| compound | system | theory | remark | result |
|---|---|---|---|---|
| wurtzite AlN with Li on 2.08% of the cation sites and Hf on 4.17% of the cation sites | stress-free, one quasi-random Al45Hf2LiN48 cell | r²SCAN | - | static permittivity perpendicular to c (at fixed strain) 8.08; static permittivity along c (at fixed strain) 9.85 |
| vapor-phase ligand metathesis of TiI₄ with Al(CH₃)₃ giving Ti(CH₃)I₃ and Al(CH₃)₂I | - | transition-state theory with Eckart tunneling on ωB97M-V//ωB97X-D3(BJ) | not checked against measurements; one step's saddle wasn't found in DFT; overstated, as the saddle lies below the reactants | log10 of the reaction probability per collision (100 °C, high-pressure limit) -5.7; log10 of the reaction probability per collision (200 °C, high-pressure limit) -5.5; log10 of the reaction probability per collision (300 °C, high-pressure limit) -5.4; log10 of the reaction probability per collision (400 °C, high-pressure limit) -5.3 |